DFT results

GGA-PBEsol predicts that Ca3Fe2PbO9 (P-3m1) has an enthalpy of formation of -1.90 eV atom⁻¹.